Calculated properties

With hybrid DFT (HSE06), we obtain for PbPdF4 in I4/mcm a computed largest spacing between adjacent energy levels near the Fermi level of 3.045 eV and a computed energy gap between occupied and unoccupied states of 3.045 eV.

Calculations on the (0 1 0) surface plane of InNbO₄ in P2/c, no. 13 (11.6 Å film) with hybrid DFT (HSE06) yield a computed Eg of 4.86 eV.

Calculations on neutral v_Cu (site 1 of 2) in PtNiCu₂ in I4̄m2, no. 119 (32-atom cell, from the pure elements) with MACE-MPA-0 (machine-learned potential) yield a ΔEf of 1.27 eV.

With DFT (PBEsol), we obtain for neutral v_P (6-fold site) in MgCr₆P₄ in P6̄m2, no. 187 (33-atom cell) (remark: doubtful) a D(E) averaged from about 0.4 eV below to about 0.4 eV above EF of 0.980 states/eV per atom, a spin polarization ratio near the Fermi energy of -13.09 %, a net spin magnetic moment per cell of 2.143 Bohr magnetons and a maximum spin magnetic moment on a single atom of 1.052 Bohr magnetons.

With PET-MAD-S 1.6+D3(BJ) (machine-learned potential), we obtain for SrBe₂P₂ in I4/mmm, no. 139 a mean atomic volume of 16.6 Å^3/atom.

Calculations on a 2D sheet of WMo₃Se₄Te₄ in Cm, no. 8 (3 layers) with rVV10 yield a cleaving energy of 0.54 J m⁻².

Calculations on the (0 1 0) surface plane of WAg in Cmme, no. 67 (8.9 Å film) with r2SCAN+D3(BJ)-ATM (remark: doubtful: it includes the strain energy of another functional's geometry) yield a surface energy per unit area of 2.11 J m⁻².

With DFT (r2SCAN), we obtain for a neutral Cr vacancy (site 1 of 2) in Ba2SrCr2O8 in R3m (26-atom cell) a D(E) averaged from about 0.4 eV below to about 0.4 eV above EF of 0.409 states/eV per atom and a maximum spin magnetic moment on a single atom of 0.963 Bohr magnetons.

With SevenNet-0 (machine-learned potential), we obtain for NiCuSn₆ in R3̄, no. 148 a B0 of 58 GPa.

Calculations on a neutral Ag vacancy (site 4 of 5) in Ag12CuIn3 in P4/mmm (32-atom cell) with DFT (r2SCAN) yield a mean outward relaxation of the nearest neighbours around the defect of -0.074 Å and a largest displacement magnitude among host-lattice atoms of 0.241 Å.

Calculations on K₂HfH₆ in P6̄2m, no. 189 with DFT (r2SCAN) yield a harmonic mean of the directional hole effective masses of 2.470 m₀.

Calculations on the (101) surface of Ta5W4Pd in P4/mmm (12.7 Å film) with DFT (r2SCAN) yield a WF of 3.95 eV.

With HISS, we obtain for Sc_Zr (14-fold site) in Zr₃GeN in Cmcm, no. 63 (1 in 18) a D(E) averaged from about 0.4 eV below to about 0.4 eV above EF of 0.356 states/eV per atom.

With DFT (r2SCAN), we obtain for Y_La (11-fold site) in La₂CoGe₂ in C2/m, no. 12 (1 in 12) a cell parameter a of 11.17 Å, a b-axis length of 4.191 Å, a lattice parameter c of 11.09 Å, an average bond length at the dopant site (11 nearest neighbors) of 3.189 Å and a lattice volume change on a per-atom basis of -1.232 %.

Calculations on Co₂Pt₃Mn₄ in C2/m, no. 12 with DFT (r2SCAN) (remark: doubtful: it includes the strain energy of another functional's geometry) yield a ΔHf of -0.22 eV atom⁻¹.

With PET-OMat-S+D3(BJ) (machine-learned potential), we obtain for Al_Sn in SnSi₂As₄ in P4̄2m, no. 111 (1 in 4) a substitution energy E_sub of -0.42 eV.

With HISS, we obtain for Zr₃CoNi₂Al₃ in P6̄2m, no. 189 a computed Eg of 0.00 eV.

Calculations on the (100) surface of Hf4TiN5 in I4/m (14.1 Å film) with MS1 yield a D(E) averaged from about 0.2 eV below to about 0.2 eV above EF of 0.376 states/eV per atom.

With LAK, we obtain for neutral v_Ge in CaGeO₃ in R3̄, no. 148 (40-atom cell, from the pure elements) (remark: doubtful: it includes the strain energy of another functional's geometry) a ΔEf of 11.25 eV.

Calculations on the (0 1 0) surface plane of LiLa₂O₃H in Immm, no. 71 (3.7 Å film) with DFT (PBEsol) yield an ionization energy of 4.52 eV.

With hybrid DFT (HSE06), we obtain for the (0 1 0) surface plane of Rb₂Na₃Br₅ in C2/m, no. 12 (6.7 Å film) a surface energy per unit area of 0.23 J m⁻².

Calculations on Mg_Li in LiCaSi₂ in Pnma, no. 62 (25% Mg) with DFT-LDA yield a D(E) averaged from about 0.4 eV below to about 0.4 eV above EF of 0.262 states/eV per atom.

Calculations on the (001) surface of Pt7Ag4 in C2/m (20.1 Å film) with DFT (PBEsol) yield a WF of 5.56 eV.

With PET-OMat-S (machine-learned potential), we obtain for SrCaSi2N2 in P21/m a Debye temperature derived from elastic moduli of 451.3 K.

With hybrid DFT (HSE06), we obtain for neutral v_Ni (7-fold site) in Ca₃Pt₂Ni₇ in R3̄m, no. 166 (36-atom cell, from the pure elements) (remark: doubtful: it includes the strain energy of another functional's geometry) a ΔEf of 1.24 eV.

With DFT (PBEsol), we obtain for BaSe₂S in P4̄2₁m, no. 113 (remark: doubtful: two programs disagree under PBEsol) a harmonic mean of the directional hole effective masses of 0.745 m₀.

With GAM, we obtain for Ti_Cr in HfCrRuAl in F4̄3m, no. 216 (1 in 8) a substitution energy E_sub of 0.59 eV.

Calculations on neutral Co_Zn (site 1 of 4) in Co₂AgZn₉ in P4/mmm, no. 123 (48-atom cell) with DFT (r2SCAN) yield a D(E) averaged from about 0.4 eV below to about 0.4 eV above EF of 0.343 states/eV per atom, a spin polarization ratio near the Fermi energy of -32.65 %, a net spin magnetic moment per cell of 14.05 Bohr magnetons and a maximum spin magnetic moment on a single atom of 1.817 Bohr magnetons.

With DFT (r2SCAN), we obtain for neutral v_S (site 1 of 3) in Pb₃SnS₄ in Pmn2₁, no. 31 (32-atom cell) a computed largest spacing between adjacent energy levels near the Fermi level of 0.256 eV and a computed energy gap between occupied and unoccupied states of 0.256 eV.

Calculations on neutral v_Mg (site 2 of 2) in Ca₂Mg₅As₃N₂ in I4/mmm, no. 139 (24-atom cell, from the pure elements) with hybrid DFT (HSE06) (remark: doubtful: it includes the strain energy of another functional's geometry) yield a ΔEf of 4.87 eV.

With PET-OMAD-S (machine-learned potential), we obtain for neutral C_N (site 2 of 4) in Zr₃Nb₅C₄N₄ in P1, no. 1 (32-atom cell, from the pure elements) a ΔEf of 2.02 eV.

Calculations on Fe₆PdNi₅ in Cmmm, no. 65 with DFT (PBEsol) yield a lowest zone-centre optic mode frequency (negative when imaginary) of 136.2 1/cm.